crystal  symmetry  method  result  observed
Rb2CrSnTe4  I222  r²SCAN  net spin moment 0.00 μB per atom  -
rhombohedral Mg6O5(OH)2  R-3m  r2SCAN+rVV10  bulk modulus B0 117 GPa  -
RbLiLu2O4  P-6m2  r2SCANh  heat of formation -3.01 eV/atom  -
tetragonal SrCoZnIn4  P4/mmm  r²SCAN  atomic volume 23.0 Å³ per atom  -
LiB3O4F2  P-4  rev-vdW-DF2  calculated difference between the minimum direct gap and the fundamental band gap of the freestanding monolayer 0.05 eV; single-layer E_vac − E_VBM (E_vac − EF for a metal) 9.06 eV; vacuum level offset ΔE_vac between the two sides of an isolated layer 0.00 eV; calculated bandgap difference ΔEg (isolated layer minus bulk crystal) 0.15 eV; net magnetic moment per unit area of a freestanding monolayer 0 μB per nm²  -
tetragonal KLaMg2Pb2  P4/nmm  r²SCAN  atomic volume 31.6 Å³ per atom  -
MnAsTe3  R-3  r2SCAN+rVV10  site magnetic moment (max.) 4.35 μ_B; net magnetization 0.00 T  -
defect chalcopyrite HgAl2Se4  I-4  GGA-PBE  ρ 5.04 g/cm^3; energy relative to competing phases -19 meV atom⁻¹; cohesive energy of the solid 3.20 eV/atom  HgAl2Se4 (spinel, Fd-3m): density = 6.06 g/cm³ (metastable high-pressure phase, X-ray density)